{"formula": "Mg4Se3S", "sg": "R3m", "xc": "HSE06 hybrid DFT", "calculated band gap [eV]": 3.63}